Calculated properties

We ran r2SCAN+rVV10 on KLu2CuSe4 (potassium lutetium copper selenide) (Cmcm) and found that its net magnetization is 0.00 μB/atom.
When the Hf-Mn-Bi compound HfMnBi (P4/nmm) is calculated with r²SCAN, the net magnetization is 0.00 μB/atom.
When silicon(IV) sulfide (Pn-3m) is calculated with HSE06, the net magnetization is 0.00 μB/atom.
We ran HSE06+D3 on CdCuGeNaS4 (I-4) and found that its net magnetization is 0.00 μB/atom.
When AgAl24O36 (P2/m) is calculated with r²SCAN, the net magnetization is 0.00 μB/atom.
We ran r²SCAN on SrNb2Se4 (Pbcm) and found that its net magnetization is 0.00 μB/atom.
When AlCsN5Si2W (P1) is calculated with r2SCAN+rVV10, the net magnetization is 0.00 μB/atom.
When Y2ScHf2Ge4 (yttrium scandium hafnium germanide) (P2_1/c) is calculated with r²SCAN, the net magnetization is 0.00 μB/atom.